Calculated properties

* amorphous Al2O3 film surface with an areal OH density of 7.2/nm², reaction C5H9O2* + H2 → tBuCOOH + H* at a full inhibitor layer of pivalic acid (bound by tBuCOOH + OH* → C5H9O2* + H2O; 3.6 per nm²), slab cell with a surface area of 1.11 nm²: optB88-vdW//r2SCAN+rVV10 (remark: r2SCAN+rVV10 missed its lab check on layers' densities and losses; a higher saddle may lie on the way; one patch of a glass that a learned potential made; the slab has a lower form) energy barrier with respect to the adsorbed state 1.38 eV, apparent activation energy relative to the separated reactants 1.31 eV
* one additional Na atom in an amorphous SiOₓ network with x = 1.75, charge state +1, averaged over cells: PBEsol on r2SCAN geometries (remark: not checked against measurements; the glass is a bond-switching model) E_m (10 Å, from lowest-energy site) 0.60 eV
* ionizing electron–FNO2 collision yielding a FNO cation made of loosely bound fragments, neutral O and 2 free electrons in the gas phase: PBE0-D3(BJ)//ωB97X-D3(BJ) (remark: not checked against measurements) E_th (thermochemical, 0 K) 15.17 eV
* one He atom on free-standing pristine monolayer 1T-HfS2: RPBE-D3(0) on r2SCAN+rVV10 geometries (remark: r2SCAN+rVV10 missed its lab check on the few such cases measured) E_ad at the equilibrium physisorption distance (negative means bound) -0.026 eV
* vanadium–strontium neutral-atom pair in isolation, lowest state found, impact parameter b = 0, vs. E_cm: scalar-relativistic Hartree-Fock (remark: not checked against measurements) closest-approach distance at 3000 eV 0.3927 Å
* ScAl7N8 (space group Cm), C on Sc's site, an ordered alloy: r2SCAN with HSE06 band edges (remark: a charge may not be stable; the host's gap may be too narrow; this method missed its lab check) (+/0) level relative to the valence band maximum 4.17 eV, (+/0) level's depth below the conduction band minimum 1.18 eV, (0/−) level relative to the valence band maximum 4.23 eV, (0/−) level's depth below the conduction band minimum 1.12 eV
* adsorbate-free In2O3(111) in the bixbyite structure, Mo atom (in ClMoO2; bonded to 2 O and Cl, and to O of the surface) of reacted MoO2Cl2 (split into ClMoO2 (on In and O) and Cl (on In)), adsorption density 0.56 nm⁻²: r2SCAN on r2SCAN+rVV10 geometries (remark: other products may be lower) Mo Bader charge (ground state) 2.58 e
* the reaction CHCHCHC* → CHCHC* + CH* on Si-terminated TiSi(210) (axes b < c < a): rev-vdW-DF2 (remark: not checked against measurements) ΔE_r (each adsorbed species calculated separately) 0.58 eV
* gas-phase dissociation MoCl5(SMe) → MoCl5 + SMe: ωB97M-V//ωB97X-D3(BJ) (remark: not checked against measurements; spin-contaminated) bond dissociation energy at 0 K 0.72 eV
* wurtzite aluminum nitride, nitrogen-site silicon, charge 0, spin 1/2, about C1 symmetry, nucleus: N with 4 Al at 1.87 to 1.89 Å, 3.13 Å from the atom with the most spin: r2SCAN on HSE06 geometries (remark: in a test radical the isotropic part was over 25% off the all-electron value) ¹⁴N isotropic hyperfine coupling constant 5.10 MHz, ¹⁴N anisotropic hyperfine constant b (A∥ = a + 2b) 1.53 MHz
* (100) silicon with a 2×1 dimer reconstruction and every dimer atom singly H-terminated, etch step (*O)2(*SiH)SiF + HF(g) → (*O)(*SiH)SiF2 + *OH (HF breaking the Si-O back bond; O inserted in two of its back bonds), 1.18 nm² slab model: transition-state theory on HSE06-D3(BJ)//r2SCAN+rVV10 with a ωB97M-V cluster correction (remark: r2SCAN+rVV10 missed its lab check on barriers) log10(r/s⁻¹) for barrier crossing per vacant site from the gas at 1 Torr and 25 °C -7.5, log10(r/s⁻¹) for barrier crossing per vacant site from the gas at 1 Torr and 250 °C -3.2, log10(r/s⁻¹) for barrier crossing per vacant site from the gas at 1 Torr and 600 °C -0.9, decadic logarithm of the barrier-crossing rate constant in s⁻¹ from the adsorbed state at 25 °C -3.0, decadic logarithm of the barrier-crossing rate constant in s⁻¹ from the adsorbed state at 250 °C 3.4, decadic logarithm of the barrier-crossing rate constant in s⁻¹ from the adsorbed state at 600 °C 6.7
* tungsten carbide (WC) (space group P-6m2), free-standing 1.26 nm thick (10-10) film, 10-atomic-layer slab, asymmetrically terminated, topmost layer C: RPBE on rescaled r2SCAN geometries (remark: not checked against measurements) energy per atom relative to the bulk crystal at 0 K 0.358 eV per atom, (E − E_bulk)/A at 0 K (A the nominal surface area) 3.42 J/m2
* parallel heterobilayer of PtSe2 on SnS2 with AbC BcA stacking, stacking written from the bottom layer up, anion sites capitalized, lattice mismatch fully accommodated by strain: LDA (remark: not checked against measurements) VBM relative to the vacuum level above -5.756 eV, conduction band minimum relative to the top vacuum level -5.384 eV
* amorphous In-Ga-Zn oxide (In:Ga:Zn = 3:2:1), In atom (neighbours O at 2.01, 2.06, 2.11 and 2.15 Å; nearest metal Ga at 3.27 Å; 3.5 Å from the defect) at interstitial H (charge +1; as a hydroxyl; nearest metals Ga at 2.4 Å, Ga at 2.7 Å, In at 2.8 Å, Ga at 3.1 Å and Ga at 3.4 Å): HSE06 on r2SCAN geometries (remark: such values missed their lab check, which had only other elements; a learned potential made the glass) ¹¹⁵In NMR quadrupolar coupling parameter C_Q -367 MHz, asymmetry parameter η of the electric field gradient tensor 0.45
* monoclinic ZrO2, space group P21/c, with Gd on 3.12% and Nb on 3.12% of cation sites, cell and ions relaxed to zero stress, single Zr30GdNbO64 SQS cell: r2SCAN+rVV10 density ρ 5.929 g/cc, effective polar phonon frequency 344 cm-1
* gas-phase dissociation Ir(EtCp)2⁻ → Ir(EtCp) + EtCp⁻: ωB97M-V//ωB97X-D3(BJ) (remark: not checked against measurements) fragmentation energy at 0 K 3.43 eV
* Si-terminated NiSi2(111) surface with one Si atom at 1.4 Å depth replaced by N, nitrogen relaxes away from the ideal site: BEEF-vdW on rescaled rev-vdW-DF2 geometries (remark: the same calculation in rev-vdW-DF2 missed its lab check on pure metals; metastable, as a structure with a displaced host atom lies lower) ΔE_sub (N from NH3(g) − 3/2 H2(g), Si to Si(s)) 3.00 eV, segregation energy E_seg with respect to the same type of site at a depth of 4.6 Å (negative if this site is favoured) 0.03 eV
* C2H6* → C2H5* + H* on the Al-terminated Al3Ti(110) surface: harmonic transition-state theory on rev-vdW-DF2 (remark: this method missed its lab check on barriers) log10(k_1/s⁻¹), forward step, T = 200 °C -4.0, log10(k_1/s⁻¹), forward step, T = 300 °C -1.4, log10(k_1/s⁻¹), forward step, T = 400 °C 0.5, log10 of the reverse rate constant in s⁻¹ at 300 °C, per site at unit coverages 3.9, log10 of the fraction of gas-phase collisions with the surface that lead to reaction at 300 °C -13.5
* interstitial H near the interface of Si3N4 on the polar faces of Al0.25Ga0.75N, 5.0 Å into the amorphous Si3N4 from interface 1, the metal face, (0001), of Al0.25Ga0.75N against Si3N4, bonded to 1 N at charge +1, bonded to 1 Si at charge -1: HSE06 (remark: one site in one model; a metastable level; this method missed its lab check) 0/-1 trap level above the Al0.25Ga0.75N valence band edge 1.56 eV, thermodynamic transition level (0/-1), energy below the conduction band edge of Al0.25Ga0.75N 2.17 eV, ε(0/-1) − E_VBM, a-Si3N4 1.02 eV, E_c − E(0/-1), amorphous Si3N4 3.43 eV
* GaN:Mg (P63mc, [Mg] = 2.7×10²¹ cm⁻³, 6.25% of Ga sites), neutral dopants in a periodic supercell, undoped r2SCAN lattice parameters, without SOC: LAK on r2SCAN geometries (remark: the same calculation in HSE06 missed its lab check; the mass is rough, as the band is strongly mixed) optical m* for p-type carriers 1.88 m0, unscreened Drude plasma energy 1.42 eV
* AlAuLa (space group Pnma), crystal structure from r²SCAN, cell edges b, c, a in order of increasing length: r2SCAN + Boltzmann transport with a constant relaxation time (remark: this method missed its lab check on Hall coefficients for a constant mean free path) ordinary R_H (B ∥ a, B → 0, 295 K) 3.60 ×10⁻¹⁰ m³/C, normal Hall coefficient at 295 K (low field along b, negative for n-type conduction) -3.19 ×10⁻¹⁰ m³/C, low-field ordinary Hall coefficient R_H at 295 K for B ∥ c 2.07 ×10⁻¹⁰ m³/C, ordinary ⟨R_H⟩ (295 K, B → 0, orientation average) 0.826 ×10⁻¹⁰ m³/C
* overall ALD reaction MoI4(g) + 4 SiH(CH3)3(g) → Mo(s) + 4 SiI(CH3)3(g) + 2 H2(g): RPBE//rev-vdW-DF2 (remark: this method missed its lab check, putting depositions too far uphill) ΔE_rxn (electronic) -1.98 eV, reaction Gibbs energy at 200 °C with all gaseous species at partial pressures of 1 bar -2.32 eV, reaction Gibbs energy at 300 °C with all gaseous species at partial pressures of 1 bar -2.38 eV, reaction Gibbs energy at 400 °C with all gaseous species at partial pressures of 1 bar -2.45 eV
* bare W(110), tetrakis(dimethylamido)hafnium adsorbed on a full inhibitor layer of benzaldehyde (bound by benzaldehyde → C7H5O* + ½ H2; 2.0 per nm²), less one molecule per cell,, 1.48 nm² cell: transition-state theory on optB88-vdW//r2SCAN+rVV10 (remark: not checked against measurements; with estimated vibrations) k_B T² d ln k_des/dT for molecular desorption at 250 °C 2.00 eV, log10 of the molecular desorption rate constant in s⁻¹ at 150 °C -0.2, log10 of the molecular desorption rate constant in s⁻¹ at 250 °C 4.4, log10 of the molecular desorption rate constant in s⁻¹ at 350 °C 7.5
* gas-phase reaction IrF6 + HCOOH → Ir(HCOO)F5 + HF: transition-state theory with Eckart tunneling on ωB97M-V//ωB97X-D3(BJ) (remark: this method missed its lab check on rates; strong spin-orbit coupling is left out) log10 of the ratio of reaction rate to collision rate at 100 °C in the high-pressure limit -19.3, log10 of the ratio of reaction rate to collision rate at 200 °C in the high-pressure limit -15.8, log10 of the ratio of reaction rate to collision rate at 300 °C in the high-pressure limit -13.5, log10 of the ratio of reaction rate to collision rate at 400 °C in the high-pressure limit -11.9
* monoclinic hafnium oxide (space group P2_1/c), interstitial oxygen, lowest-energy configuration for each charge state: DD-r2SCAN (remark: not checked against measurements) relaxation volume of the defect with charge +1, electron chemical potential at the VBM 7.4 Å^3, relaxation volume in charge state +1 with the Fermi level at the conduction band minimum 8.7 Å^3
* dissociation of adsorbed SiH3CH3 into adsorbed CH3 and SiH3 on the Si-terminated CoSi2(111) surface: harmonic transition-state theory on RPBE//rev-vdW-DF2 (remark: the reactant is unbound in this method, so this means little) log10(k_1/s⁻¹), forward step, T = 200 °C -8.9, log10(k_1/s⁻¹), forward step, T = 300 °C -5.4, log10(k_1/s⁻¹), forward step, T = 400 °C -2.8
* InGaZnO4 in the amorphous phase, Zn atom (neighbours O at 1.86, 1.87, 2.13 and 2.16 Å; nearest metal In at 2.87 Å; 2.88 Å from the defect) at an O vacancy holding two H (charge +1; as two H on metals; the missing O was bonded to 1 Ga and 2 Zn; nearest metals Zn at 1.7 Å, Zn at 2.6 Å, Ga at 3.5 Å, Zn at 3.5 Å and Zn at 3.5 Å): r2SCAN (remark: a learned potential made the glass; the isotropic part lacks core polarization; this form is never the stable one in HSE06) contact hyperfine coupling to the Zn-67 nucleus -4.4 MHz, principal ⁶⁷Zn hyperfine coupling constant of smallest magnitude -3.7 MHz, intermediate-magnitude principal value of the ⁶⁷Zn hyperfine tensor -4.2 MHz, principal ⁶⁷Zn hyperfine coupling constant of largest magnitude -5.5 MHz
* free-standing (101) slab of polar orthorhombic (Pca21) ZrO2 with 8 cation layers, P ∥ c, 4 H2O(ads) per face and 1 H⁺ transferred (+ face → − face) per 37 Å² cell: r2SCAN+rVV10 (remark: not checked against measurements) average net cation charge from Bader analysis in cation layer 1, counted from the face with positive bound charge 2.69 e, average net cation charge from Bader analysis in cation layer 2, counted from the face with positive bound charge 2.67 e, average net cation charge from Bader analysis in cation layer 3, counted from the face with positive bound charge 2.68 e, average net cation charge from Bader analysis in cation layer 4, counted from the face with positive bound charge 2.68 e, average net cation charge from Bader analysis in cation layer 5, counted from the face with positive bound charge 2.68 e, average net cation charge from Bader analysis in cation layer 6, counted from the face with positive bound charge 2.68 e
* gas-phase DI channel e⁻ + GeCl4(NH3) → 2e⁻ + GeCl3(NH3)⁺ + Cl: ωB97M-V//ωB97X-D3(BJ) (remark: not checked against measurements) E_th (thermochemical, 0 K) 9.84 eV
* titanium aluminide (TiAl) (space group P4/mmm), free-standing 0.7 nm thick (110) film, 5 atomic monolayers, Al termination top and bottom, 4-atom cell indexing: RPBE on rescaled r2SCAN geometries (remark: functionals differ widely on its moments) DOS at E_F 1.03 states/(eV atom)
* fcc Rh(111) with one adsorbed Rh atom per cell, slab supercell with a 100 Å² surface area per side: r2SCAN average Rh-Rh bond length between deposited atoms and substrate atoms 2.45 Å
* monoclinic (P21/c) Hf0.5Zr0.5O2 with Y on 18.8% of the cation sites and compensating vacancies on 4.69% of the O sites, stress-free, one quasi-random Hf13Zr13Y6O61 cell: PBEsol (remark: not checked against measurements) orientationally averaged ε_∞ 4.86